Computed values

compound	space group	case	theory	result
hexagonal tungsten monocarbide	P-6m2	ruthenium dissolved at low concentration	r²SCAN	heat of solution of Ru on W's site 0.83 eV; heat of solution of Ru on W's site at saturation 0.83 eV; change of volume by one atom of Ru on W's site -1.7 Å³; binding energy of Ru on W's site with a vacancy 0.43 eV
W (wolfram)	-	ruthenium dissolved at low concentration	r²SCAN	heat of solution of Ru on W's site 0.96 eV; heat of solution of Ru on W's site at saturation 1.02 eV; change of volume by one atom of Ru on W's site -1.9 Å³